Simulation summary

## LiSrGe2 [Pnma], r2SCAN structure, axes b < a < c
LAK + Boltzmann transport with a constant mean free path results
remark: not checked against measurements
transverse orbital magnetoresistance Δρ/ρ (averaged over three axes, with field times mean free path at 100 T nm): 0.71 %
transverse orbital magnetoresistance Δρ/ρ (averaged over three axes, with field times mean free path at 1000 T nm): 36 %
longitudinal orbital magnetoresistance Δρ/ρ (averaged over three axes, with field times mean free path at 100 T nm): 0.44 %
longitudinal orbital magnetoresistance Δρ/ρ (averaged over three axes, with field times mean free path at 1000 T nm): 14 %

## asymmetric 21.8° tilt grain boundary about [0001], (5 -8 3 0)/(1 -1 0 0) in hcp Ru
RPBE results
remark: not checked against measurements
grain boundary energy: 1.87 J/m²

## Ta [#229], migration of the Ag interstitial
RPBE on r2SCAN geometries results
remark: not checked against measurements; activation energies built on it missed their lab check
migration barrier (in all three dimensions): 0.10 eV

## HfCp(NMe2)3 adsorbed on β-Si3N4(0001) with 6.0 NH2 and 6.0 NH per nm², coverage 0.67 per nm², intact
ωB97M-V//r2SCAN+rVV10 results
remark: not checked against measurements
adsorption energy (negative if bound): -0.86 eV